DFT results

PET-MAD-S 1.6 (machine-learned potential) predicts that Mg2Zn3SeTe4 (Imm2, orthorhombic) has an average volume per atom of 29 Å³/atom. PET-MAD-S 1.6 (machine-learned potential) gives ordered CdSe0.5Te0.5 (P3m1, trigonal) (-1.5% biaxial strain in the (11-20) plane) an average volume per atom of 32 Å³/atom. HSE06+D3(BJ) gives LaScAl2O6 (I-42m, tetragonal) (at 1.5 GPa) a theoretical band gap of 4.7 eV. PET-OMat-S (machine-learned potential) predicts that In5NP3As (Cc, monoclinic) (Cc order with 42% unlike pairs) has an E_form of -0.1 eV/atom. DFT (PBEsol) gives NiZnSn2 (P-3m1) (-1.5% biaxial strain in the (11-20) plane, other dimensions held) a near-Fermi-level density of states (DOS, window half-width ≈ 0.2 eV) of 0.367 states/eV per atom, an average electron speed at the Fermi level of 9.223 10⁵ m/s, an E_strained − E_unstrained of 5.690 meV atom⁻¹ and an average in-plane stress (σxx + σyy)/2 (tensile > 0) of -3.245 GPa. DFT (PBEsol) predicts that NaNbSe2 (P63/mmc, hexagonal) (+2.4% biaxial strain in the (0001) plane, other dimensions held) (remark: without LO-TO splitting) has a highest optical phonon frequency at Γ of 301 cm⁻¹. r2SCAN meta-GGA predicts that Pb2Si (Imm2) (+0.75% uniaxial strain along [100]) has a longest Pb bond length in the first coordination shell of 2.997 angstrom and a strain averaged over the two transverse directions of -0.225 %. DFT (PBE) gives ZrNiGe2 (Pmn21) (+1% biaxial strain in the (001) plane) an average volume per atom of 17 Å³/atom.